Task: estimate the DFT-r2SCAN result for cubic ZrNi₄Sb (F-43m, no. 216).
Answer: slope of ln(magnetic moment) vs. ln(volume) 1.09 and K 177 GPa

Task: estimate the DFT-r2SCAN result for monoclinic Zr₅TiCo₆ (C2/m, no. 12).
Answer: slope of ln(magnetic moment) vs. ln(volume) 3.77 and K 135 GPa

Q: What does DFT-r2SCAN give for monoclinic FeCoSb₄ (P2/m, no. 10)?
A: The slope of ln(magnetic moment) vs. ln(volume) is 3.48 and the K is 87.2 GPa.

Q: What does DFT-r2SCAN give for monoclinic CuHf₂F₁₁ (C2/c, no. 15)?
A: The slope of ln(magnetic moment) vs. ln(volume) is -0.01 and the K is 57.5 GPa.